Computed values

PBEsol predicts that Fe5AgPt3Ni in Pmm2, #25 has an Ag–neighbour distance averaged over the 12 closest atoms of 2.710 angstrom.

r2SCAN predicts that Ag9Cu in P2/m, #10 has an Ag–neighbour distance averaged over the 12 closest atoms of 2.880 angstrom.

r2SCAN gives IrAg2Zn6 in C2/m, #12 an Ag–neighbour distance averaged over the 12 closest atoms of 2.783 angstrom.

r2SCAN predicts that RhAg2Au6 in Immm has an Ag–neighbour distance averaged over the 12 closest atoms of 2.895 angstrom.

r2SCAN predicts that Cu5AgAl9 in C2, #5 has an Ag–neighbour distance averaged over the 12 closest atoms of 2.728 angstrom and a Cu–neighbour distance averaged over the 12 closest atoms of 2.690 angstrom.

PBEsol predicts that Co6AlAgCu6 in Pm, #6 has an Ag–neighbour distance averaged over the 12 closest atoms of 2.625 angstrom and an Al–neighbour distance averaged over the 12 closest atoms of 2.613 angstrom.

r2SCAN gives Ag2Au3In in C2 an Ag–neighbour distance averaged over the 12 closest atoms of 2.946 angstrom and an Au–neighbour distance averaged over the 12 closest atoms of 2.945 angstrom.

PBEsol gives MnAg6Pt2 in Immm an Ag–neighbour distance averaged over the 12 closest atoms of 2.825 angstrom.

r2SCAN predicts that PdCu3Ag5 in Imm2, #44 has an Ag–neighbour distance averaged over the 12 closest atoms of 2.790 angstrom.

r2SCAN predicts that Pd2Cu4Ag in Cm, #8 has an Ag–neighbour distance averaged over the 12 closest atoms of 2.693 angstrom and a Cu–neighbour distance averaged over the 12 closest atoms of 2.661 angstrom.

r2SCAN predicts that Ag2Au6Sn in Imm2, #44 has an Ag–neighbour distance averaged over the 12 closest atoms of 2.948 angstrom.

r2SCAN gives PtCd3Ag in Cm, #8 an Ag–neighbour distance averaged over the 12 closest atoms of 2.967 angstrom and a Cd–neighbour distance averaged over the 12 closest atoms of 2.973 angstrom.

r2SCAN gives Co2Cu4AgAl in Pmm2, #25 an Ag–neighbour distance averaged over the 12 closest atoms of 2.690 angstrom.